RPBE//rev-vdW-DF2 gives the reaction BCl* + H* → HCl* + B* on Cu(111) (remark: not checked against measurements) a ΔE of reaction with adsorbates at infinite separation of 2.12 eV.
optB88-vdW//rev-vdW-DF2 predicts that the reaction (Cp)* → cyclo[CCHCHCHCH]* + H* on Si-terminated C54-TiSi2(111) (remark: not checked against measurements; the surface itself rearranges) has a ΔE of reaction with adsorbates at infinite separation of 0.19 eV.
rev-vdW-DF2 gives the surface reaction CH3C(O)O_ads → CH2C(O)O_ads + H_ads on single-crystal Rh(111) (remark: not checked against measurements) a ΔE of reaction with adsorbates at infinite separation of 0.37 eV.
optB88-vdW//rev-vdW-DF2 gives the reaction Mo(Cp)* → Mo* + (Cp)* on Si-terminated hexagonal MoSi2(10-11) (remark: this method puts whole depositions too far uphill) a ΔE of reaction with adsorbates at infinite separation of 2.08 eV.
PBE0-D3(BJ) on r2SCAN+rVV10 geometries predicts that the reaction Hf-O + H2O → Hf-OH + H-O of one molecule with one Hf-O bond in glassy HfSiO4 (one bond selected for low E_product, r = 1.87 Å, θ(Hf–O–Hf) = 149°, nearest neighbors of attacked Hf: 6 O, of leaving O: 2 Hf) (remark: the same calculation in r2SCAN+rVV10 missed its lab check on reaction energies; a learned potential made the glass; other bonds change too; the search is unsure in glasses with a metal; the molecule splits at another bond first; the attacked bond doesn't fully break) has a ΔE_rxn (vs. free molecule + empty glass, negative = favourable) of -1.63 eV.
rev-vdW-DF2 gives the reaction Pt(CH3)2* → Pt(CH2)(CH3)* + H* on Pt(111) (remark: this method puts whole depositions too far uphill) a ΔE of reaction with adsorbates at infinite separation of -0.33 eV.
r2SCAN+rVV10//rev-vdW-DF2 gives the reaction Ir(Cp)* → Ir* + (Cp)* on Ir(111) precovered with 5.8 O per nm² (1.03 nm² cell) (remark: this method puts whole depositions too far uphill) a ΔE of reaction with adsorbates at infinite separation of 0.43 eV.
rev-vdW-DF2 gives the surface reaction CH2CHCHCH_ads → CHCHCHCH_ads + H_ads on single-crystal Mo(110) (remark: not checked against measurements) a ΔE of reaction with adsorbates at infinite separation of -0.62 eV.
rev-vdW-DF2 gives the reaction Si(CH3)2(N(CH3)2)* → N(CH3)2* + Si(CH3)2* on W(110) (remark: not checked against measurements) a ΔE of reaction with adsorbates at infinite separation of -0.09 eV.
optB88-vdW//rev-vdW-DF2 predicts that the reaction of adsorbed C6H6 with adsorbed O to form adsorbed cyclic CCHCHCHCHCH and adsorbed OH on Ru(10-11) (remark: not checked against measurements) has a ΔE of reaction with adsorbates at infinite separation of 0.54 eV.
rev-vdW-DF2 predicts that the reaction SiOCH(CH2N(CH3)2)(CH3)* → dmap* + Si* on Ni/Si-terminated NiSi(111) (dmap: 1-dimethylamino-2-propoxide) (remark: not checked against measurements) has a ΔE of reaction with adsorbates at infinite separation of -0.19 eV.
r2SCAN+rVV10//rev-vdW-DF2 gives *CH3C(N)NH2 → *CH3C(N)NH + *H on the Al/Co-terminated CoAl(110) facet (remark: not checked against measurements; the slab's lower magnetic state isn't used) a ΔE of reaction with adsorbates at infinite separation of -0.47 eV.
r2SCAN+rVV10 gives the reaction O-H* + (O)2Hf(NEtMe)2* → (O)3Hf(NEtMe)* + HNEtMe (later ligand exchange; following O-H* + Hf(NEtMe)4 → O-Hf(NEtMe)3* + HNEtMe and then O-H* + O-Hf(NEtMe)3* → (O)2Hf(NEtMe)2* + HNEtMe; the grafted Hf is bonded to two O of the surface) on a-SiO2 surface, OH coverage 4.1 nm⁻² (cell cross-section 1.45 nm² parallel to the surface) (remark: not checked against measurements; may be largely strain; one patch of a glass that a learned potential made) an energy change of reaction, final state = separated products of 0.26 eV, a surface reaction energy excluding product desorption of -0.85 eV and a product desorption energy of 1.11 eV.
rev-vdW-DF2//r2SCAN+rVV10 predicts that the reaction SiH3* + H* → SiH2* + H2(g) (elimination from an adsorbed fragment; the group's H leaves with the other site's H) at two bonded surface atoms (Ge-SiH3 and Ge-H) on Ge(110) surface with all other surface sites capped by H (cell cross-section 1.36 nm² parallel to the surface) (remark: not checked against measurements; other bonds change too) has an energy change of reaction, final state = separated products of 1.14 eV, a surface reaction energy excluding product desorption of 1.09 eV and a product desorption energy of 0.05 eV.
ωB97M-V//r2SCAN+rVV10 gives the reaction O-H* + HfI4 → O-HfI3* + HI at a full inhibitor layer of trimethoxy(propyl)silane (bound by Si(nPr)(OMe)3 + H* → SiC5H13O2* + CH4O; 2.5 per nm²) on amorphous HfO2 with 6.7 OH per nm² (1.19 nm² cell) (remark: not checked against measurements; one patch of a glass that a learned potential made) a reaction energy from the separated reactants to the adsorbed products of -1.30 eV.
RPBE//rev-vdW-DF2 predicts that the reaction CH3O* → HCHO* + H* on Co(0001) (remark: not checked against measurements) has a ΔE of reaction with adsorbates at infinite separation of 0.56 eV.
ωB97M-V//r2SCAN+rVV10 predicts that the reaction O-H* + (O)2TiCl2* → (O)3TiCl* + HCl (later ligand exchange; following O-H* + TiCl4 → O-TiCl3* + HCl and then O-H* + O-TiCl3* → (O)2TiCl2* + HCl; the grafted Ti is bonded to two O of the surface) on hydroxylated anatase TiO2(001) with 4.7 terminal OH/nm² (cell cross-section 1.28 nm² parallel to the surface) (remark: not checked against measurements; may be largely strain) has an energy change of reaction, final state = separated products of 1.06 eV, a surface reaction energy excluding product desorption of 0.84 eV and a product desorption energy of 0.22 eV.
r2SCAN+rVV10//rev-vdW-DF2 predicts that the reaction SiI2N(C(CH3)(NCH3))(CH3)* → SiIN(C(CH3)(NCH3))(CH3)* + I* on Co/Si-terminated CoSi(100) (remark: not checked against measurements; an adsorbate has partly split; close to its periodic image, so may depend on the cell's size; the slab's lower magnetic state isn't used) has a ΔE of reaction with adsorbates at infinite separation of -0.32 eV.
RPBE//rev-vdW-DF2 predicts that the reaction N(CH3)2* + NH3* → HN(CH3)2* + NH2* on Mo/N-terminated β-Mo2N(001) (remark: not checked against measurements; the program warned about an electronic state) has a ΔE of reaction with adsorbates at infinite separation of -0.23 eV.
RPBE//rev-vdW-DF2 predicts that C–H scission of CpH* to (Cp)* and H* over the CoSi2(110) facet terminated by cobalt and silicon (remark: not checked against measurements) has a ΔE of reaction with adsorbates at infinite separation of 0.32 eV.
RPBE//rev-vdW-DF2 gives the reaction cyclo[CH2CHCHCHCHCH]* → C6H6* + H* on Al-terminated RuAl(100) (remark: not checked against measurements) a ΔE of reaction with adsorbates at infinite separation of -0.12 eV.
rev-vdW-DF2 gives cleavage of bromine from surface-bound SiBr2Cl, with SiBrCl and Br both staying adsorbed, on NbSi2(10-12) terminated by silicon (remark: not checked against measurements) a ΔE of reaction with adsorbates at infinite separation of -0.41 eV.
RPBE//rev-vdW-DF2 predicts that the reaction SiBr4* → SiBr3* + Br* on Si-terminated tetragonal WSi2(112) (remark: not checked against measurements) has a ΔE of reaction with adsorbates at infinite separation of -1.59 eV.
HSE06-D3(BJ)//r2SCAN+rVV10 gives the etch step HF(g) → F (on 1 Ti) + H (on 1 O) (HF splitting its H-F bond, starting over Ti and O) on bare (001) face of tetragonal-phase SrTiO3, terminated by a TiO2 plane (simulation cell with a 1.21 nm² cross-section parallel to the surface) (remark: not checked against measurements) a reaction energy from the separated reactants to the product of -1.97 eV.